Simulation summary

formula & space group & case & functional & remark & result \\
\hline
lone lead atom on a free-standing one-layer 1T-TiS₂ membrane with one missing S atom in the top face & - & - & HSE06+rVV10 on r²SCAN+rVV10 geometries & not checked against measurements; assumes that the spin changes freely & energy barrier for penetration through the sheet from above, measured from the landing site 3.55 eV; through-layer migration barrier for an atom landing on the lower face, relative to its landing site 3.51 eV \\
a-In–Ga–Zn–O with cation ratio In:Ga:Zn = 2:1:2 & - & In atom (with a share of the trapped electrons; neighbours O at 2.07, 2.22, 2.27 and 2.46 Å; nearest metal In at 2.87 Å; 2.97 Å from the defect) at interstitial H (charge -1; as a hydroxyl; nearest metals Zn at 2.5 Å, In at 2.8 Å, In at 3.0 Å, In at 3.1 Å and Zn at 3.2 Å) & r2SCAN meta-GGA & such values missed their lab check, which had only other elements; a learned potential made the glass; metals trap two of the electrons, and in HSE06 such forms are almost never as stable as charge +1 & ¹¹⁵In C_Q -320 MHz; electric field gradient asymmetry parameter 0.18 \\
ζ-niobium pentoxide & - & K_Nb & HSE06 hybrid DFT & - & d_min(K–O), q = -1 2.41 Å; off-center distance of the K dopant, charge state -1 0.62 Å; d_min(K–O), q = -2 2.41 Å; off-center distance of the K dopant, charge state -2 0.55 Å; d_min(K–O), q = -4 2.36 Å; off-center distance of the K dopant, charge state -4 0.38 Å \\
gas-phase dissociation Te(NH2)(NHtBu) → Te(NHtBu) + NH2 & - & - & r²SCAN-D4//ωB97X-D3(BJ) & not checked against measurements & ΔE_diss(0 K) 2.05 eV \\
reaction Al(C2H5)2(EtCp)* → Al(C2H5)2* + (EtCp)* on Al/Co-terminated CoAl(110) & - & - & optB88-vdW//rev-vdW-DF2 & the same calculation in rev-vdW-DF2 missed its lab check; an adsorbate's ring lies on the surface, and has nearly left its metal & energy barrier for the surface reaction from the adsorbed initial state 0.54 eV \\
a-In–Ga–Zn–O with cation ratio In:Ga:Zn = 2:1:3 & - & Zn atom (bonded to 3 O and 1 H; to 4 O without the defect; 1.80 Å from the defect) at an O vacancy holding one H (charge -1; as H on metal; the missing O was bonded to 2 In and 1 Ga; nearest metals In at 1.9 Å, Ga at 1.9 Å, In at 2.4 Å, Zn at 2.6 Å and Zn at 3.3 Å) & r2SCAN meta-GGA & not checked against measurements; a learned potential made the glass; it may ionize in a larger cell; metals trap two of the electrons, and in HSE06 such forms are almost never as stable as charge +1; without the cell's charged background, about 0.2 eV higher per unit of positive charge; with the core hole its sign may differ & initial-state Zn 1s core-level binding energy shift relative to the Zn average in the defect-free film 0.39 eV; initial-state Zn 1s core-level binding energy shift relative to the same atom in the defect-free structure 0.11 eV \\
W_6 cluster on α-cristobalite SiO₂(101) (4.9 Si-H/nm²) & - & most stable three-dimensional or standing geometry & r²SCAN+rVV10 & the heaped form may be barely stable, or a saddle & minimum intra-cluster W-W bond length 2.33 Å; shortest interatomic distance to O in the surface 2.27 Å; Bader charge transfer from the cluster to the support (positive when the cluster loses electrons) 0.17 e; Hirshfeld-partitioned net spin moment on the supported cluster 0.1 μB; cluster/support interaction energy with the isolated cluster kept at its adsorbed geometry (positive for attraction) 1.61 eV \\
rhombohedral bismuth selenide & - & Sn_Se, 6c site, 3-fold coordinated by bismuth, average site–Bi distance 2.85 Å & r²SCAN+rVV10 & this charge state isn't settled & d_min(Sn–Bi), q = -1 3.00 Å; off-center distance of the Sn dopant, charge state -1 0.57 Å \\
manganese diffusion along the CSL heterointerface of Cu(111) and Ti(0001) & - & 4:3 surface unit cells, twist angle 30°, in-plane strain in Ti of -0.6% and -0.6% & GGA-PBEsol & the same calculation in r2SCAN missed its lab check; an idealized interface & segregation energy referenced to the solute's lowest-energy site in bulk Cu (negative values favor segregation) -0.11 eV \\
hafnon (hafnium silicate) & - & (Y_Hf–Va_O) defect complex, defect charge of +1 & r2SCAN meta-GGA & - & Bader charge on a single O atom at 4.9 Å from the defect centre -1.47 e; Bader charge on a single O atom at 5.2 Å from the defect centre -1.61 e; Bader charge on a single Si atom at 6.3 Å from the defect centre 3.19 e \\
Ru(0001), with a quarter layer of O in hcp hollows (2×2) & - & band of the C-H stretch of CH3 bonded to Al and Ru (the higher in wavenumber of 2 such; one mode per cell) at the reacting site after the step AlMe3 → AlMe2* + Me*, 1.0 nm² cell & r²SCAN+rVV10 & such values missed their lab check in r2SCAN+rVV10; the product may have lower forms & harmonic frequency 2993 1/cm; anharmonic vibrational frequency in the Morse approximation 2862 1/cm; harmonic wavenumber with deuterium substituted for hydrogen 2183 1/cm \\
lone cesium atom on a free-standing one-layer 1T-HfSe₂ membrane with one missing Se atom in the top face & - & at its adsorption site for approach from above & r²SCAN+rVV10 & - & Bader effective charge of Cs, positive for electron loss 0.87 e; local magnetic moment on the Cs atom from Hirshfeld partitioning 0.01 μB; M_tot 1 μB; shortest Cs–Se interatomic distance 3.98 Å; shortest Cs–Hf interatomic distance 4.31 Å \\
aqueous-phase hydrolysis of the Ge-O linkage by water in the Ge(OH)₃-OGe(OH)₃ cluster representing GeO₂ & - & 4 additional explicit water molecules, pure water, associative mechanism & LC-ωPBE-D3(BJ)/SMD//B3LYP-D4 & this method missed its lab check & ΔG(separated reactants → reactant complex) at 25 °C 12.9 kJ/mol; relative free energy ΔG of the adduct IM1 at 25 °C (separated reactants taken as zero) 30.2 kJ/mol; Gibbs free energy of the second intermediate (adduct) relative to the separated reactants at 25 °C 57.9 kJ/mol; Gibbs energy ΔG at 25 °C of the third intermediate (an adduct) referenced to infinitely separated reactants 39.8 kJ/mol; Gibbs free energy of the product complex relative to the separated reactants at 25 °C 14.9 kJ/mol \\
bare β-Si3N4(0001) & - & Si atom (in F3Si; bonded to 3 F, and to N of the surface) of reacted SiF4 (split into F3Si (on N and Si) and F (on Si)), coverage 0.67 per nm² & PBEsol ΔSCF on r²SCAN+rVV10 geometries & its lab check passed, but had no case like this; the surface is metastable, as it has a lower form; other products may be lower & Si 2p3/2 binding energy (referenced to the vacuum level of the adsorbate-free surface, calibrated to one measured line) 110.08 eV; Si 2p3/2 core-level shift with respect to the substrate line 3.36 eV \\
a-In–Ga–Zn–O with cation ratio In:Ga:Zn = 5:1:3 & - & In atom (bonded to 6 O; 3.71 Å from the defect) at interstitial H (charge -1; as H on metal; nearest metals In at 1.8 Å, In at 2.0 Å, Zn at 2.5 Å, Zn at 2.7 Å and In at 2.9 Å) & r2SCAN meta-GGA & such values missed their lab check, which had only other elements; a learned potential made the glass; usually not the lowest form at this charge; the sign means little, as η is near 1 & ¹¹⁵In C_Q -181 MHz; electric field gradient asymmetry parameter 0.96 \\
clean Mo(110) & - & ordered monolayer of the carboxylic acid C11H5F17O2 (R-COOH → RCOO* + ½ H2, R = 1H,1H,2H,2H-perfluorodecyl), molecules packed at 3.58 per nm², 1 to a cell & rev-vdW-DF2 & this kind of calculation missed its lab check; such changes were mostly too negative; a carboxylate has bent over, and binds through its carbon too & work function change upon coating 0.82 eV \\
α-Al2O3 & R-3c & La on Al's site next to interstitial O, charge -1, spin 1/2, about C1 symmetry, nucleus: Al with 6 O at 1.82 to 2.18 Å, 1.85 Å from the atom with the most spin & PBEsol on HSE06 geometries & this charge is never the stable one & quadrupole coupling constant C_Q(²⁷Al) 7.31 MHz; ∫(ρ↑ − ρ↓) dV over the atom's Voronoi cell -0.005 electrons \\
4H-silicon carbide & - & (F_C–Sc_Si) defect complex, 4H polytype, charge +1, spin 1/2, on the hexagonal site of C and the quasi-cubic site of Si, about Cs symmetry, nucleus: F with 2 Si at 1.88 to 1.89 Å and 1 Sc at 2.12 Å, part of the defect, 2.66 Å from the atom with the most spin & DD-PBE0 on HSE06 geometries & - & isotropic part of the fluorine-19 hyperfine coupling 817 MHz; anisotropic ¹⁹F hyperfine constant b (A∥ = a + 2b) 79.6 MHz; ∫(ρ↑ − ρ↓) dV over the atom's Voronoi cell 0.106 electrons \\
tetragonal Ru₂Al₃ & I4/mmm, no. 139 & Zr_Ru & RPBE on r²SCAN geometries & not checked against measurements & solution energy of Zr relative to bulk Zr and bulk Ru 1.43 eV \\
N on O's site with added H near the interface of amorphous Al2O3 on bixbyite In2O3(001) & - & 2.5 Å into the bixbyite In2O3 from interface 1 & TASK & one site in one model; shallow levels aren't counted; the passivant doesn't stay bonded at the defect; includes a wider rearrangement of the stack; a more oxidized form may be more stable; its depth differs with its charge & lowest-energy charge state when the Fermi level lies at the valence band edge of bixbyite In₂O₃ 6 e \\
orthorhombic dicobalt silicide (Co₂Si) & Pnma, no. 62 & randomly distributed substitutional Si on Co sites, defect site fraction 6.2/100 overall, 9% on Co sites, FM initial guess, static ions, mean over x, y and z & LDA + Kubo-Greenwood on PBEsol geometries & may be somewhat high, as the method gives the perfect crystal a resistivity too; the host has few or slow carriers, so it may be off severalfold; any ferromagnetism of this host is weak, and may not be real & spin-resolved residual resistivity for spin aligned with the starting magnetization 320 micro-ohm cm; spin-resolved residual resistivity for spin opposite to the starting magnetization 370 micro-ohm cm \\
the reaction AlH3(N(CH3)3)* → AlH2(N(CH3)3)* + H* on Ir(111) precovered with 1.9 hfac per nm² & - & 1.61 nm² cell, hfac: hexafluoroacetylacetonate & r²SCAN+rVV10//rev-vdW-DF2 & the same calculation in rev-vdW-DF2 missed its lab check on clean surfaces' barriers; the clean surface's value is doubtful; the clean surface's cell may differ in width & ΔE_TS relative to the clean surface (gas-phase reference for both) -0.40 eV \\
SiF₂I₂ adsorbate on the Si termination of HfSi(210) (axis convention b < c < a) & - & - & rev-vdW-DF2 & this method missed its lab check; an adsorbate has partly split & E_ads (negative if bound) -2.07 eV; formation energy ΔE_f with respect to gaseous HF, SiH₄, HI and H₂ -5.83 eV \\
IrSi & Pnma & Cu on Ir's site & optB86b-vdW on r²SCAN geometries & not checked against measurements & solution energy of Cu relative to bulk Cu and bulk Ir 0.66 eV \\